CCSD(T)//ωB97X-D3(BJ) gives the electron-induced dipolar dissociation of gaseous MoSF2 into F⁻ and MoSF⁺ (remark: not checked against measurements; some of this molecule's thresholds have a large triples correction; spin-contaminated) a thermochemical threshold energy at 0 K of 10.41 eV. HISS gives one added water molecule (whole or as two hydroxyls) in amorphous InGaZnO4 of low density (5.24 g/cm³) (at a site beside a void where it rests at charge 0 as two hydroxyls, with O bonded to In at 2.06 Å, In at 2.09 Å, and O bonded to Zn at 2.02 Å, In at 2.33 Å, In at 2.38 Å) (remark: a learned potential made the glass; not checked against measurements, and a related check on crystals missed; one site in one model) an energy as two hydroxyls less that as the whole molecule of -0.58 eV. rev-vdW-DF2 predicts that solid W(C16H20)(Me)2 (C16H20 has SMILES CC(C)(c1ccc[cH-]1)C(C)(C)c1ccc[cH-]1) (molecular crystal, space group P21/c, 4 formula units per primitive cell) has a density of 1.905 g/cm³ and a lattice constant along the unique axis of 13.089 Å. transition-state theory on r²SCAN+rVV10 gives tricarbonyl(2,3-dimethylbutadiene)ruthenium adsorbed on a full inhibitor layer of 3-hexyne (bound by hexyne → C6H9* + ½ H2; 2.7 per nm²), less one molecule per cell, on Cu(111) (clean surface) (1.48 nm² supercell) (remark: not checked against measurements; with estimated vibrations) a Arrhenius activation energy of molecular desorption (250 °C) of 0.77 eV, a log10 of the prefactor of molecular desorption in s⁻¹ (250 °C) of 18.4, a log10 of the rate constant of molecular desorption in s⁻¹ (150 °C) of 9.3, a log10 of the rate constant of molecular desorption in s⁻¹ (250 °C) of 11.0 and a log10 of the rate constant of molecular desorption in s⁻¹ (350 °C) of 12.2. r²SCAN+rVV10 predicts that a C atom (bonded to O and Co; C-O 1.15 Å, C-Co 1.73 Å) of intact adsorbed CoCp(CO)2 on non-crystalline Al2O3 carrying 7.2 fluorine atoms per nm² of surface (coverage = 0.90/nm2) (remark: one small patch, and a learned potential made the glass; the surface is metastable, as it has a lower form; a bond of the surface opens) has a height above the adsorbate-free surface's top heavy atom of 1.0 Å. PBE0-D3(BJ)/SMD//B3LYP-D4 gives Si-Ge bond breaking by OH⁻(aq) in SiGe modeled as a SiH2(OH)-GeH3 cluster (with 3 extra explicit water molecules and 1 M etchant, via an associative route) (remark: this method missed its lab check) a Gibbs energy of the reactant complex relative to the separated reactants (25 °C) of -17.5 kJ/mol, a Gibbs energy of the first transition state relative to the separated reactants (Si-O forms, 25 °C) of 45.5 kJ/mol, a Gibbs energy of the first intermediate relative to the separated reactants (adduct, 25 °C) of 8.8 kJ/mol, a Gibbs energy of the second intermediate relative to the separated reactants (with the bond broken and a new group on the center, 25 °C) of -28.0 kJ/mol, a Gibbs energy of the third transition state relative to the separated reactants (H transfer, 25 °C) of -15.6 kJ/mol and a Gibbs energy of the product complex relative to the separated reactants (25 °C) of -78.2 kJ/mol. HSE06 on r²SCAN geometries predicts that an O atom (bonded to 3 In and 1 Ga; 2.59 Å from the defect) at interstitial H (charge -1; as a hydroxyl; nearest metals Ga at 2.3 Å, In at 2.5 Å, In at 2.7 Å, In at 2.7 Å and In at 2.9 Å) in amorphous In-Ga oxide (In:Ga = 1:1) (remark: such values missed their lab check; a learned potential made the glass; metals trap two of the electrons, and in HSE06 such forms are almost never as stable as charge +1) has a quadrupole coupling C_Q of ¹⁷O of 4.81 MHz. r²SCAN+rVV10 gives N2H4 adsorbed on OH-terminated amorphous HfO2 (6.7 OH nm⁻²) (non-dissociative adsorption, θ = 0.84 nm⁻²) (remark: one small patch, and a learned potential made the glass) a shortest bond from adsorbate N to surface Hf of 2.48 Å, a shortest hydrogen bond (O-H···N, from the surface's H to the acceptor) of 1.96 Å, a largest change in N-H bond length on adsorption of 0.011 Å and a largest change in N-N bond length on adsorption of 0.009 Å. transition-state theory on r²SCAN+rVV10 predicts that a single Mo adatom on the W(110) surface alloy with 25 at.% Pb in the outermost layer (remark: not checked against measurements; the adatom is metastable, as it's lower once it enters or rearranges the surface; the added element's arrangement is assumed) has a rate per path of hopping in the easiest direction (25 °C) of 7.3e-18 s⁻¹, a rate per path of hopping in the easiest direction (100 °C) of 8e-12 s⁻¹, a rate per path of hopping in the easiest direction (250 °C) of 6.1e-05 s⁻¹ and a rate per path of hopping in the easiest direction (400 °C) of 0.40 s⁻¹. DFT-HSE06 predicts that interstitial Y in diamond cubic Si (Fd-3m) (charge 0, spin 3/2, about Td symmetry, nucleus: Si with 4 Si at 2.33 to 2.35 Å, 4.56 Å from the atom with the most spin, mean of 12 alike) (remark: the ground state is unsure; probably depends on the cell's size; the isotropic part lacks core polarization) has a principal ²⁹Si hyperfine value (smallest in size) of -7.71 MHz, a principal ²⁹Si hyperfine value (middle in size) of -7.83 MHz and a principal ²⁹Si hyperfine value (largest in size) of -7.88 MHz. optB88-vdW//rev-vdW-DF2 gives MoO2Cl2* → MoOCl2* + O* on Mo(110) precovered with 6.2 O/nm² (surface cell area 1.12 nm²) (remark: the same calculation in rev-vdW-DF2 missed its lab check on clean surfaces' barriers; the layer rearranges into a higher form than its reference, and a lower one may exist; an adsorbed state may be short-lived) a reverse activation barrier from the separately adsorbed products of 0.55 eV. ωB97M-V//r²SCAN+rVV10 predicts that dicobalt hexacarbonyl tert-butylacetylene adsorbed on amorphous SiO2 with 4.1 Si-CH3 per nm² (non-dissociative adsorption, θ = 0.69 nm⁻²) (remark: not checked against measurements; one small patch, and a learned potential made the glass) has an adsorption energy (negative if bound) of -0.78 eV. r²SCAN+rVV10//rev-vdW-DF2 predicts that the reaction Ru(CH3C(O)CHC(CH2)O)(acac)2* → Ru(acac)2* + CH3C(O)CHC(CH2)O* on Ru(0001) (acac: acetylacetonate) (remark: this method puts whole depositions too far uphill; close to its periodic image, so may depend on the cell's size) has a reaction energy (each species adsorbed separately) of -0.44 eV. r²SCAN+rVV10 gives the etch step (*N)2(*NH)SiF + HF(g) + HF(g) → (*N)(*NH)SiF2 + *NH + HF(g) (HF breaking the Si-N back bond (to *N), with a second HF as the proton's relay) on OH/NH-terminated β-Si3N4(0001) (6.0 OH/nm², 6.0 NH/nm²) (1.50 nm² surface cell) (remark: the surface is metastable, as it has a lower form) a zero-point correction to the activation barrier (from the adsorbed state) of -0.03 eV, a zero-point correction to the transition-state energy (relative to the separated reactants) of 0.13 eV, a zero-point correction to the co-adsorption energy of both molecules before reaction of 0.16 eV and a zero-point correction to the reaction energy (from the separated reactants to the separated products) of 0.11 eV. ωB97X-D3(BJ) predicts that the gas-phase ligand exchange Cu(P(CH3)3)Cp + AlH3 → CuH(P(CH3)3) + AlH2Cp has a Cu-C distance (reacting bond in the first reactant) of 2.22 Å, a Cu-C Mayer bond order (reacting bond in the first reactant) of 1.34, a Hirshfeld charge on the Cu in the first reactant of 0.28 e, a Al-H distance (reacting bond in the second reactant) of 1.59 Å, a Al-H Mayer bond order (reacting bond in the second reactant) of 0.95 and a Hirshfeld charge on the Al in the second reactant of 0.49 e. DFT-HSE06 gives Sc3Ni2Si3 (Cmcm) (r2SCAN structure, axes a < b < c) a ballistic conductance per area (across the (001) plane) of 0.190 ×10¹⁵ S/m², a ballistic conductance per area (across the (100) plane) of 0.295 ×10¹⁵ S/m², a ballistic conductance per area (across the (010) plane) of 0.288 ×10¹⁵ S/m², a ballistic conductance per area (across the (110) plane) of 0.294 ×10¹⁵ S/m², a ballistic conductance per area (across the (101) plane) of 0.286 ×10¹⁵ S/m² and a ballistic conductance per area (across the (011) plane) of 0.255 ×10¹⁵ S/m².